At the transition-state theory on HSE06-D3(BJ)//r2SCAN+rVV10 level, H2 adsorbed on amorphous HfO2 with 6.7 OH per nm², carrying the product of O-H* + Ru(dmpd)2 → O-Ru(dmpd)* + Hdmpd (1.19 nm² cell, gas at 10 Pa) (remark: not checked against measurements; one patch of a glass that a learned potential made; the precursor's own reaction is doubtful) shows a log10(equilibrium coverage) of the molecularly adsorbed species at 250 °C, as a fraction of sites and with reactions neglected of -7.6.